c-Ge (Fd-3m) at a substitutional O doping level of 6.8×10²⁰ cm⁻³ (atomic fraction 1.56%) (periodic array of neutral dopants, at the undoped r2SCAN lattice, site symmetry mm2, no spin-orbit coupling, conduction band edge taken at L) was studied in r²SCAN (remark: not checked against measurements; another form is close in energy, and other methods may prefer it; its carriers are neither clearly free nor bound; the valence band edge is ill-defined), where its calculated average position of the impurity-derived gap band with respect to the valence band top equals 0.12 eV, its calculated offset from the valence band maximum to the bottom of the in-gap dopant band equals -0.17 eV, its calculated high-energy edge of the impurity band in the forbidden gap, measured from the top of the valence band equals 0.42 eV, its electron occupancy of the impurity band in the bandgap equals 3 %, its O-projected weight of the in-gap impurity band equals 3 % and its contribution of the atoms neighboring O to the in-gap impurity band equals 36 %.

Within TASK on r2SCAN+rVV10 geometries, hexagonal MoTe2 (2H, P63/mmc) with 6.25% O occupancy of the Te site (1.6×10²¹ O atoms/cm³) (layered crystal in bulk form, neutral dopant superlattice, r2SCAN+rVV10 cell parameters of the undoped host, SOC excluded) (remark: not checked against measurements) is found to have a calculated average position of the impurity-derived gap band with respect to the valence band top of 0.61 eV, a calculated offset from the valence band maximum to the bottom of the in-gap dopant band of 0.29 eV, a calculated high-energy edge of the impurity band in the forbidden gap, measured from the top of the valence band of 0.78 eV, an electron occupancy of the impurity band in the bandgap of 0.0 %, an O-projected weight of the in-gap impurity band of 0.0 % and a contribution of the atoms neighboring O to the in-gap impurity band of 76 %.

Within TASK on r2SCAN+rVV10 geometries, 2H-WS2 (P63/mmc) with Si on 2.08% of the S sites (7.7×10²⁰ cm⁻³) (bulk layered crystal, periodic array of neutral dopants, at the undoped r2SCAN+rVV10 lattice, no spin-orbit coupling) (remark: not checked against measurements; the valence band edge is ill-defined) is found to have a calculated average position of the impurity-derived gap band with respect to the valence band top of 0.19 eV, a calculated offset from the valence band maximum to the bottom of the in-gap dopant band of 0.11 eV, a calculated high-energy edge of the impurity band in the forbidden gap, measured from the top of the valence band of 0.39 eV, an electron occupancy of the impurity band in the bandgap of 0.0 %, a Si-projected weight of the in-gap impurity band of 23 % and a contribution of the atoms neighboring Si to the in-gap impurity band of 22 %.

bulk SiGe (F-43m) in which O substitutes for 6.25% of the Ge (N_O = 1.5×10²¹ cm⁻³) (ordered alloy, periodic array of neutral dopants, at the undoped r2SCAN lattice, site symmetry mm2, no spin-orbit coupling) was studied in TASK on r2SCAN geometries (remark: not checked against measurements; the host is distorted throughout the cell; its carriers are neither clearly free nor bound; the valence band edge is ill-defined), where its calculated average position of the impurity-derived gap band with respect to the valence band top equals 0.62 eV, its calculated offset from the valence band maximum to the bottom of the in-gap dopant band equals 0.33 eV, its calculated high-energy edge of the impurity band in the forbidden gap, measured from the top of the valence band equals 1.08 eV, its electron occupancy of the impurity band in the bandgap equals 0.0 %, its O-projected weight of the in-gap impurity band equals 2 % and its contribution of the atoms neighboring O to the in-gap impurity band equals 42 %.

Within r²SCAN, SnO2 (P42/mnm) with I on 2.08% of the O sites (1.1×10²¹ cm⁻³) (periodic array of neutral dopants, at the undoped r2SCAN lattice, site symmetry m, no spin-orbit coupling) (remark: not checked against measurements; another form is close in energy, and other methods may prefer it) is found to have a calculated average position of the impurity-derived gap band with respect to the valence band top of 0.23 eV, a calculated offset from the valence band maximum to the bottom of the in-gap dopant band of 0.08 eV, a calculated high-energy edge of the impurity band in the forbidden gap, measured from the top of the valence band of 0.37 eV, an electron occupancy of the impurity band in the bandgap of 100 %, an I-projected weight of the in-gap impurity band of 25 % and a contribution of the atoms neighboring I to the in-gap impurity band of 4 %.

O-doped Si3Ge (P-4m2, 2.08% of Si sites substituted, 7.5×10²⁰ cm⁻³) (ordered alloy, neutral dopant supercell, mm2 site bonded to 2 Si and 2 Ge, cell not relaxed after doping (undoped r2SCAN lattice), no spin-orbit) was studied in TASK on r2SCAN geometries (remark: not checked against measurements; the valence band edge is ill-defined), where its calculated average position of the impurity-derived gap band with respect to the valence band top equals 0.47 eV, its calculated offset from the valence band maximum to the bottom of the in-gap dopant band equals 0.26 eV, its calculated high-energy edge of the impurity band in the forbidden gap, measured from the top of the valence band equals 0.79 eV, its electron occupancy of the impurity band in the bandgap equals 0.0 %, its O-projected weight of the in-gap impurity band equals 1 % and its contribution of the atoms neighboring O to the in-gap impurity band equals 49 %.